When an In atom (neighbours O at 2.07, 2.09, 2.15, 2.26 and 2.27 Å; nearest metal Zn at 3.09 Å; 5.61 Å from the defect) at an O vacancy (charge +1; the missing O was bonded to 2 In and 1 Ga; nearest metals In at 2.0 Å, In at 2.1 Å, Ga at 2.3 Å, Ga at 3.5 Å and In at 3.8 Å) in amorphous InGaZnO4 (cooled at 270 K/ps) is calculated with HSE06 on r2SCAN geometries (remark: not checked against measurements; a learned potential made the glass; this method's Ga and In couplings were 30 to 70% too small in two measured radicals; the isotropic part lacks core polarization; this form is never the stable one in HSE06), the isotropic part of the ¹¹⁵In hyperfine tensor is 48.3 MHz, the A_min(¹¹⁵In) (hyperfine principal value of smallest magnitude) is 46.2 MHz, the ¹¹⁵In hyperfine coupling tensor principal component (intermediate in magnitude) is 46.6 MHz and the ¹¹⁵In hyperfine coupling tensor principal component (largest in magnitude) is 52.0 MHz.